Computed values

A Cl_C center in cubic diamond (carbon) (in its lowest form at each charge) was studied in r2SCAN (remark: the spin is unsure), where its (+1/0) charge transition level above the VBM equals 2.06 eV, its pressure derivative of the (+1/0) level position above the valence-band maximum equals 5 meV/GPa and its pressure coefficient of EC − ε(+1/0) equals 0 meV/GPa. Sn(NMe2)4 adsorbed on fluorinated β-Ga2O3(010), with 2.9 terminal F and 8.7 bridging F per nm² (coverage 0.73 per nm², intact) was studied in rev-vdW-DF2//r2SCAN+rVV10 (remark: not checked against measurements; the surface is metastable, as it has a lower form), where its binding energy to the surface (negative if bound) equals -3.34 eV. Within ωB97X-D3(BJ), the gas-phase silylation Ni(CH2CHCH2)Cp + SiH4 → Ni(SiH3)Cp + CH3CHCH2 is found to have a length of the new nickel–silicon bond in the first reaction product of 2.32 Å, a Mayer bond order between the newly bonded Ni and Si atoms in the first product of 0.95, a q_Hirshfeld(Ni) in product 1 of 0.20 e, an interatomic distance R(H-C) of the newly created bond in the second product of 1.10 Å and a Mayer bond order of the second product's new hydrogen–carbon bond of 0.96. wurtzite GaN with Mg on 12.5% of the cation sites and compensating vacancies on 4.17% of the N sites (stress-free, one quasi-random Ga42Mg6N46 cell, uniform polarization reversal through the layered hexagonal structure) was studied in r2SCAN (remark: the same calculation in r2SCAN+rVV10 missed its lab check; real films switch at far lower fields), where its intrinsic coercive field for forward switching, from the steepest slope of the energy path equals 36.4 MV/cm and its intrinsic coercive field for backward switching, from the steepest slope of the energy path equals 37.1 MV/cm. Within r2SCAN, an O vacancy holding two H in amorphous In-Ga-Zn oxide (In:Ga:Zn = 5:1:3) (mean over sites) (remark: a learned potential made the glass; not checked against measurements) is found to have a minimum one-step diffusion barrier for H hopping between metal neighbors in the 0 charge state of 0.76 eV. Within RPBE//r2SCAN+rVV10, the reaction EtSH → SH* + C2H5* (EtSH = ethanethiol) on clean TiN(100) (1.16 nm² cell) (remark: r2SCAN+rVV10 missed its lab check on barriers; a lower path may exist) is found to have an activation energy Ea referenced to the adsorbed state of 1.04 eV and a transition-state energy relative to the separated reactants of 1.08 eV. Within harmonic transition-state theory on rev-vdW-DF2, *COOH → *CO₂ + *H on the Al/Rh-terminated RhAl(110) facet (remark: this method missed its lab check on barriers) is found to have a 200 °C forward rate constant, log10(k/s⁻¹) of 3.6, a 300 °C forward rate constant, log10(k/s⁻¹) of 5.3, a 400 °C forward rate constant, log10(k/s⁻¹) of 6.5 and a base-10 logarithm of the per-site reverse rate constant in s⁻¹ at 300 °C and unit coverages of 3.4. an unsupported 8-cation-layer (101) slab cleaved from ferroelectric o-ZrO₂ (Pca21) (polar axis c, with 2 × (O replaced by 2 F) on each face per 37 Å² cell) was studied in r2SCAN+rVV10 (remark: not checked against measurements; it may have no barrier to the lower form; only metastable), where its vacuum level offset ΔE_vac (positive polar face minus negative polar face) equals -2.46 eV and its ionisation potential shift relative to the clean slab (measured from the bulk valence band maximum, averaged over the two faces) equals 2.23 eV. Within r2SCAN, tetragonal (P42/nmc) Hf0.5Zr0.5O2 with Ga on 6.25% of the cation sites and compensating vacancies on 1.56% of the O sites (clamped to the polar phase's (001) plane at -2% biaxial strain, in its own lowest orientation, one quasi-random Hf15Zr15Ga2O63 cell) (remark: the same calculation in r2SCAN+rVV10 missed its lab check; the tetragonal cell is distorted, and is tetragonal only on average) is found to have a mean static dielectric constant at fixed strain of 34.4, an out-of-plane static dielectric constant at fixed strain, with the fourfold axis along the film normal of 19.0, a minimum principal static dielectric constant (clamped, constant strain) of 19.0, an intermediate principal value of the clamped static dielectric tensor of 35.2 and a greatest principal value of the static relative permittivity tensor at zero strain change of 48.9. gaseous Si(OtBu)4 was studied in PBE0-D3(BJ), where its Si-O bond length (central atom to ligand) equals 1.625 Å, its q_IAO of the central Si equals 1.76 e and its Q_Bader of the central Si equals 3.28 e. ZnO (P63mc) at a doping level of 1.2×10²¹ cm⁻³ (2.78% substitution of O by Se) (periodic array of neutral dopants, at the undoped r2SCAN lattice, no spin-orbit coupling) was studied in r2SCAN (remark: not checked against measurements), where its doping-induced conduction band edge shift (aligned at the host cores) equals 0.092 eV, its spectral weight PKm(k) of the conduction band edge state equals 97 % and its Se contribution to the conduction band minimum equals 1.3 %. gaseous MoH2F⁻ (quintet, anion of: fluorodihydridomolybdenum) was studied in ωB97X-D3(BJ), where its harmonic frequency 1 of 6 (lowest to highest) equals 220 cm⁻¹, its harmonic frequency 2 of 6 (lowest to highest) equals 326 cm⁻¹, its harmonic frequency 3 of 6 (lowest to highest) equals 457 cm⁻¹, its harmonic frequency 4 of 6 (lowest to highest) equals 585 cm⁻¹, its harmonic frequency 5 of 6 (lowest to highest) equals 1568 cm⁻¹ and its harmonic frequency 6 of 6 (lowest to highest) equals 1647 cm⁻¹.